- Cu3Mg2Gd [P4/mmm]: DFT (r2SCAN) site magnetic moment (max.) 7.20 Bohr magnetons, volume magnetization μ0M 0.00 T, modulus of the electron spin polarization P(EF) 0.0 %, min(E_non-FM) − EFM -6 meV per magnetic atom
- Li2Cu3Zn [R-3m]: DFT (r2SCAN) heat of formation -0.1 eV/atom
- LiCaC2N [Cm]: r2SCAN+rVV10 computed smallest valence-to-conduction band separation at the same k-point 3.07 eV
- TeBr2Cl2 [I-42m]: hybrid DFT (HSE06) computed Eg 3.6 eV
- poitevinite (CuSO4·H2O): r2SCAN+rVV10 computed smallest valence-to-conduction band separation at the same k-point 1.56 eV
- Co4GdB4 [P42/nmc]: DFT-PBE site magnetic moment (max.) 6.90 Bohr magnetons, volume magnetization μ0M 0.97 T, modulus of the electron spin polarization P(EF) 11 %, min(E_non-FM) − EFM 0.0 meV per magnetic atom
- Y2RuZn3 [R-3m], compare: mixture: PBEsol against the same mixture PBEsol energy relative to the mixture of competing phases -4 meV/atom
- ErS2 [P-62m]: DFT (r2SCAN) heat of formation -1.7 eV/atom